Task: estimate the DFT (r2SCAN) result for neutral V(Ir) (next to 10 Ir and 2 Zr) in ZrIr7 (Fm-3m) (32-atom supercell).
Answer: mean outward shift of the defect site's first shell of neighbours -0.017 Å and largest shift of a host atom 0.134 Å

Task: estimate the hybrid DFT (HSE06) result for Sr3ZnTa2O9 (P-3m1).
Answer: energy of formation -2.94 eV per atom

Task: estimate the DFT (r2SCAN) result for In(Sc) in ScCoBN (P4/nmm) (substituted fraction x = 1/8).
Answer: density of states within about 0.4 eV of the Fermi level 0.299 states/eV per atom

Q: What does MGGAC give for the (101) surface of Mn2GeSe4 (I-42m) (15.2 Å slab) (remark: not the ground state)?
A: The net moment is 1.43 μB per atom.

Q: What does hybrid DFT (HSE06) give for Be substituting for Al in Ta3Al2C (P4132) (1 in 8) (remark: doubtful: it includes the strain energy of another functional's geometry)?
A: The substitution energy is 0.45 eV.

Task: estimate the DFT-LDA result for Se(P) (next to 4 B) in InB3P4 (P-4m2) (12.5% Se doping).
Answer: density of states within about 0.4 eV of the Fermi level 0.203 states/eV per atom

Q: What does DFT (PBEsol) give for the (001) surface of MoAl2 (Cmcm) (7.3 Å slab)?
A: The density of states within about 0.2 eV of the Fermi level is 0.781 states/eV per atom.

Task: estimate the DFT (PBEsol) result for the (010) surface of NaCa3Bi2H (Immm) (9.4 Å slab).
Answer: electron affinity 2.24 eV

Q: What does r2SCAN+D3(BJ) give for the (10-10) surface of Sc3PdAl3Si2 (P-62m) (22.8 Å film)?
A: The work function is 3.29 eV.

Task: estimate the PET-MAD-S 1.6 (machine-learned potential) result for Si(Ge) (site 3 of 3) in Y2Pt3AlGe4 (P-4m2) (substituted fraction x = 1/16).
Answer: substitution energy -0.43 eV

Q: What does mBEEF give for BaAuSn3 (I4mm) (remark: doubtful: it includes the strain energy of another functional's geometry)?
A: The energy of formation is -0.63 eV per atom.

When undoped WO3 (phase not stated) is measured, the band gap is 2.8 eV (indirect, approximate).
Q: What does SCAN+rVV10 give for Pt(W) in cubic tungsten(VI) oxide (11.1% Pt doping)?
A: The calculated widest gap near the Fermi level is 2.086 eV and the calculated gap between filled and empty levels is 0.000 eV.

Q: What does DFT (r2SCAN) give for the (101) surface of Sc3RhCo2 (P4/mmm) (11.8 Å slab)?
A: The surface energy is 2.07 J/m².

Experiment gives bulk BiSeBr (Pnma) an optical gap of 1.54 eV (light polarised E perpendicular to c).
Task: estimate the HSE12 result for a sheet of bismuth selenobromide (P63mc) (4L).
Answer: calculated band gap 1.36 eV

Task: estimate the DFT (PBEsol) result for the (10-10) surface of MnAl5 (P-62m) (8.1 Å slab).
Answer: surface energy 1.45 J/m²

Q: What does rev-vdW-DF2 give for Bi4SeS2Te3 (Pm)?
A: The density is 7.362 g/cm³, the mean distance to the nearest neighbour is 2.984 Å, the lattice constant a is 7.341 Å, the lattice constant b is 4.240 Å, the lattice constant c is 19.89 Å and the β of the conventional cell is 97.14 °.

Task: estimate the DFT (r2SCAN) result for Sc4SiGeO10 (I-4m2).
Answer: transverse speed of sound in a polycrystal 4.963 km/s and elastic Debye temperature 702.6 K

Task: estimate the DFT (r2SCAN) result for Sn substituting for W in SrWO4 (C2/c) (1 in 4).
Answer: calculated widest gap near the Fermi level 3.530 eV and calculated gap between filled and empty levels 0.741 eV

Task: estimate the r2SCAN+SOC result for As(Te) in Cu2HgGeSe2Te2 (C2) (substituted fraction x = 1/8) (remark: doubtful: it includes the strain energy of another functional's geometry).
Answer: substitution energy 0.44 eV

Task: estimate the DFT (PBEsol) result for Sr2CaAu2 (P4/mbm).
Answer: bulk modulus 40 GPa

Task: estimate the DFT (r2SCAN) result for the (100) surface of cesium uranate (I4/mmm) (4.4 Å slab).
Answer: surface energy 0.49 J/m²

Task: estimate the r2SCAN+D3(BJ) result for Cd(La) (6-fold site) in La4Ti3O12 (R-3) (substituted fraction x = 1/8).
Answer: net spin moment of the cell 1 μB and largest spin moment on one atom 0.075 μB

Q: What does DFT (PBEsol) give for MgGaAlSe2S2 (C2)?
A: The energy of formation is -0.95 eV per atom.

Q: What does TASK give for the (010) surface of GeSiO4 (Cmmm) (15.3 Å slab)?
A: The ionization potential is 8.00 eV.

Task: estimate the DFT (r2SCAN) result for MnFe2Co3Ni4 (Pmm2) (remark: doubtful).
Answer: highest zone-centre vibration of the computed cell 290.4 cm⁻¹ and energy of mixing from MnFe5Ni4 and MnCo5Ni4 in the Pmmm structure -7.053 meV/atom

Task: estimate the hybrid DFT (HSE06) result for the (110) surface of Zr3Au (P4/mmm) (11.3 Å slab).
Answer: work function 3.80 eV

Task: estimate the MACE-MPA-0+D3(BJ) (machine-learned potential) result for S substituting for O (site 4 of 4) in BaPbZr2O6 (Cm) (1 in 18) (remark: doubtful).
Answer: substitution energy 3.31 eV

Task: estimate the DFT (r2SCAN) result for neutral Zr(Sb) (5-fold site) in Zr2PdSb3 (P-4m2) (pure-element reservoirs, 24-atom supercell).
Answer: defect formation energy 2.27 eV

Task: estimate the DFT (PBEsol) result for Pd2Sn4Sb (R-3m) (remark: without LO-TO splitting).
Answer: top optical phonon 154 cm⁻¹

Q: What does hybrid DFT (HSE06) give for the (001) surface of VMo4 (C2/m) (5.3 Å slab)?
A: The density of states within about 0.2 eV of the Fermi level is 0.635 states/eV per atom.

Q: What does PBEsol+DMFT give for the (001) surface of MnFe4 (I4/mmm) (7.0 Å film)?
A: The largest lasting moment of a d shell in the paramagnet is 2.605 μB and the largest instantaneous moment of a d shell is 2.807 μB.

Q: What does TM give for a (001) film of Sc2NiAl4Si2 (about 9 Å thick, orientation given in the ordered crystal's axes, with lutetium in place of the outermost scandium) (remark: doubtful: the cell isn't fully relaxed)?
A: The density of states within about 0.2 eV of the Fermi level is 0.558 states/eV per atom.